1. CsK2HSe2O8 [Cm]: vdW-DF-cx average volume per atom 16.8 Å3/atom